First-principles data

With HSE06-D3//r2SCAN+rVV10, we obtain for HfCl4 adsorbed on bare rutile-phase GeO2(110) (not dissociated, surface concentration 0.93E14 cm-2) (remark: not checked against measurements; depends on the slab's thickness) an adsorption energy (negative if bound) of -2.48 eV.
Calculations on an N atom (bonded to 2 C, and to 2 Mo of the surface) of intact adsorbed pyridine on (110) surface of molybdenum with a 2×1 superstructure of oxygen in threefold hollows at half-monolayer coverage (coverage = 0.89/nm2) with r2SCAN on r2SCAN+rVV10 geometries yield a net Bader charge of the nitrogen atom in the ground state of -1.35 e, a q_Bader(N) with the core hole (hole charge included) of -1.26 e and an increase in the adsorbate's Bader electron population with the core hole (an overestimate of the charge transfer) of 0.89.
With PBE0-D3(BJ)//ωB97X-D3(BJ), we obtain for the gas-phase dissociative electron attachment e⁻ + SiCpCl2 → SiCl2⁻ + Cp (remark: not checked against measurements) a thermodynamic energy threshold E_thr at 0 K of 0.11 eV.
Calculations on a Ga atom (bonded to 4 O at 1.85 to 1.89 Å) in amorphous InGaO_x (In/Ga = 1/1) (quenched, defect-free, sample ID 3) with r2SCAN meta-GGA (remark: such values missed their lab check; a learned potential made the glass) yield a ⁷¹Ga quadrupolar coupling constant C_Q of 9.9 MHz and a ηQ of 0.67.
Calculations on an isolated pair of neutral Rb and Sr atoms (lowest electronic state found, the interaction energy over the bare nuclei's repulsion) with scalar-relativistic r2SCAN (remark: not checked against measurements) yield a screening function φ(2.2 Å) of 0.000537, a screening function φ(2.4 Å) of 0.000362, a screening function φ(2.6 Å) of 0.000256, a screening function φ(2.8 Å) of 0.000187, a screening function φ(3 Å) of 0.000138 and a screening function φ(3.25 Å) of 9.67e-05.
With transition-state theory on rev-vdW-DF2//r2SCAN+rVV10, we obtain for the reaction O-H* + MoO2Cl2 → O-MoO2Cl* + HCl at a full inhibitor layer of hexanethiol (bound by HexSH + OH* → C6H13S* + H2O; 4.5 per nm²) on amorphous Al2O3 with 7.2 OH per nm² (1.11 nm² cell, gas at 10 Pa) (remark: not checked against measurements; one patch of a glass that a learned potential made; the slab has a lower form; with estimated vibrations) a base-10 logarithm of the unimolecular rate constant from the adsorbed state in s⁻¹ at 400 °C of 2.4.
With HSE06 hybrid DFT, we obtain for an adatom of H on free-standing monolayer 2H-MoS2 (remark: not checked against measurements) a neutral defect formation energy referenced to H2 gas of 1.60 eV.
Calculations on aqueous-phase SiH(GeH3)2-GeH3 (reactant state, dash marks the bond to be attacked) with ωB97M-V/SMD//B3LYP-D4 yield a WBI of the Si–Ge bond to the leaving group of 0.99, an IAO net charge q(Si) of the central atom of 0.14 e, a leaving Ge atom charge (IAO) of 0.24 e, a HOMO level of -9.488 eV and an energy of the lowest unoccupied molecular orbital (which may be diffuse) of 1.269 eV.
With a collision-limit estimate on ωB97M(2)//PBE0-D3(BJ) with Lindemann falloff, we obtain for the gas-phase reaction C2H2 → CHC + H (remark: not checked against measurements) an upper bound on the rate constant as log10(k/s⁻¹), 300 °C, 100 Pa N2 of -38.1.
With scalar-relativistic PBE0, we obtain for an isolated neutral Cr–Ag atom pair (energy: CM frame, scattering: classical, potential: repulsive part, state: lowest found) (remark: not checked against measurements) a σm at 100 eV of 4.10 Å², a σm at 300 eV of 2.51 Å², a σm at 1000 eV of 1.38 Å² and a σm at 3000 eV of 0.732 Å².
Calculations on an In atom (bonded to 5 O; 2.97 Å from the defect) at an O vacancy (charge 0; the missing O was bonded to 1 In and 2 Ga; nearest metals Ga at 1.5 Å, In at 1.7 Å, Ga at 2.9 Å, In at 3.0 Å and Zn at 3.2 Å) in amorphous In-Ga-Zn oxide (In:Ga:Zn = 4:2:3) with r2SCAN meta-GGA (remark: not checked against measurements; a learned potential made the glass; with the core hole its sign may differ) yield an initial-state indium 1s core-electron binding energy minus its mean value in the film without defects of -0.08 eV and an initial-state contribution to the In 1s binding energy shift, referenced to the same atom with no defect present of 0.00 eV.
With transition-state theory on HSE06-D3(BJ)//r2SCAN+rVV10, we obtain for benzotriazole adsorbed on methylated amorphous SiO2 as a model for SiOCH, with 2.8 Si–CH3 nm⁻² and 1.4 OH nm⁻² (surface cell area 1.45 nm², p = 10 Pa) (remark: not checked against measurements; one patch of a glass that a learned potential made; the slab may have a lower form) a log10 of the equilibrium fractional coverage of the molecular (non-dissociated) precursor state at 250 °C, ignoring its reactions of -4.5.
With HSE06 hybrid DFT, we obtain for the N(O)–H(i) complex in m-hafnium oxide (charge -1, spin 1/2, on the O site with 3 Hf at a mean 2.08 Å, about C1 symmetry, nucleus: Hf with 6 O at 2.11 to 2.25 Å, 1 N at 2.15 Å and 1 H at 2.39 Å, with the most spin) (remark: hardly checked against measurements for such a metal; this charge is never the stable one; the orbital term is left out, and may be large; the isotropic part lacks core polarization) a hafnium-177 hyperfine interaction tensor eigenvalue closest to zero of -10.5 MHz, a ¹⁷⁷Hf HFC principal value Aii (second largest in magnitude) of -25.0 MHz and a largest-magnitude principal value of the ¹⁷⁷Hf hyperfine tensor of -33.2 MHz.
With RPBE + Boltzmann transport, we obtain for epsilon-Ti2N (space group P42/mnm) (remark: the same calculation in r2SCAN missed its lab check) a ρph along the a axis at 373 K of 51.8 micro-ohm cm, a ρc(373 K), phonon-limited of 19.1 micro-ohm cm and a phonon-limited electrical resistivity at 373 K, averaged over directions of 33.0 micro-ohm cm.
Calculations on an isolated neutral Al–Pb atom pair (lowest electronic state found, head-on collision, vs. center-of-mass energy) with scalar-relativistic CCSD(T) (remark: not checked against measurements; lacks spin-orbit coupling, which matters here) yield a minimum approach distance at an energy of 1 eV of 2.007 Å, a minimum approach distance at an energy of 3 eV of 1.872 Å, a minimum approach distance at an energy of 10 eV of 1.632 Å, a minimum approach distance at an energy of 30 eV of 1.363 Å and a minimum approach distance at an energy of 100 eV of 1.070 Å.
With dielectric-dependent range-separated hybrid r2SCAN, we obtain for substitutional defect Ni_Se in an unsupported 1T-PtSe2 sheet one monolayer thick a thermodynamically stable charge state with the Fermi level at mid-gap of 0.00 e, a q_max (stable charge states) of 1 e and a stable charge state, min. of -1 e.
With BEEF-vdW on rescaled rev-vdW-DF2 geometries, we obtain for In substituting for one Si atom in the top layer of the Co/Si-terminated CoSi(100) surface (remark: the same calculation in rev-vdW-DF2 missed its lab check on pure metals; the clean slab may be magnetic) a formation energy of substitutional In at the Si site relative to InH3(g) − 3/2 H2(g) and Si(s) of -1.32 eV.
With r2SCAN+rVV10 on rescaled PBEsol geometries, we obtain for indium as a solute on the (111) face of palladium (space group Fm-3m, No. 225) ((557) vicinal, no reconstruction, ⟨110⟩/{100} steps, terrace width 13.4 Å, In–In separation 8.2 Å parallel to the step, energy zero: In_Pd in the surface layer at mid-terrace) (remark: not checked against measurements; run without spin, though the metal is nearly magnetic) a site energy E_site of an impurity substituting for a host Pd atom in the step-edge row of 0.01 eV, a relative energy of the solute on a first-layer Pd lattice site at the base of the step of 0.13 eV, a relative energy of the step-bound adatom configuration (additional Pd atom taken at the bulk energy per atom) of 0.29 eV and a relative energy of the adatom-on-terrace configuration (additional Pd atom taken at the bulk energy per atom) of 1.08 eV.
With ωB97X-D3(BJ), we obtain for gaseous GaMe3(NMe3) (name: trimethyl(trimethylamine)gallium) a Hirshfeld charge of the gallium atom of 0.38 e, a Hirshfeld charge per methyl ligand of -0.22 e and a Hirshfeld charge on the trimethylamine ligand of 0.29 e.
With CCSD(T)//PBE0-D3(BJ), we obtain for the gas-phase reaction BCl2(NMe2) → BHCl2 + MeN=CH2 (remark: not checked against measurements) a reaction enthalpy change, ΔH_rxn (298 K) of 226.3 kJ mol⁻¹.
Calculations on an O atom (neighbours Ga at 1.82 Å (which has 4 O), Ga at 1.86 Å (5 O), In at 2.25 Å (6 O)) in amorphous In-Ga-Zn oxide (In:Ga:Zn = 1:3:2) (defect-free, quenched sample 1, 1 eV broadening, energy scale calibrated to ZnO's measured peak) with r2SCAN with half a core hole (remark: not checked against measurements; a learned potential made the glass) yield a σ_peak (O K-edge absorption, 1st of 4 peaks) of 1.10 Mb, a X-ray absorption cross-section σ at the 2nd of 4 O K-edge peaks of 1.18 Mb, an O K-edge XANES peak cross-section (peak 3 of 4) of 0.79 Mb and an O K-edge absorption cross section at the 4th of 4 peaks of 0.41 Mb.
With LAK ΔSCF on r2SCAN geometries, we obtain for the O atom (of those within 4 Å) whose 1s level changes most at an O vacancy holding one H (charge +1) in a-InGaZnO4 (low density, 5.24 g/cc) (remark: not checked against measurements; a learned potential made the glass; some sites aren't minima in HSE06; some sites include a lasting rearrangement of the glass) an O 1s binding energy shift scatter (1σ, 24 sites) of 0.52 eV.
Calculations on a surface Ni atom (bonded to 6 Al and 4 Ni, and to C of the adsorbate; 0.1 Å below the adsorbate-free surface's top heavy atom; one of 2 alike) beside reacted GaEt3 (split into C4H10Ga (on Al and Ni) and C2H5 (on Al and Ni)) on NiAl(110) (clean surface) (coverage = 1.08/nm2) with r2SCAN on r2SCAN+rVV10 geometries (remark: other products may be lower) yield a net Bader charge of the nickel atom in the ground state of -1.34 e and a q_Bader(Ni) with the core hole (hole charge included) of -0.57 e.
With PBEsol + transition-state theory with r2SCAN vibrations, we obtain for Cu2Al3 (space group P-3m1) (0.2 at.% excess Al) (remark: the same calculation in r2SCAN missed its lab check on diffusion in compounds; a lower path may exist) an in-plane (basal) diffusion activation energy Q of Cu at 300 °C (net atomic transport, not tracer) of 1.29 eV, a log10 of the mass-transport (not tracer) diffusion coefficient of Cu in cm²/s at 100 °C in the basal plane of -18.7, a log10 of the mass-transport (not tracer) diffusion coefficient of Cu in cm²/s at 300 °C in the basal plane of -12.9 and a log10 of the mass-transport (not tracer) diffusion coefficient of Cu in cm²/s at 400 °C in the basal plane of -11.2.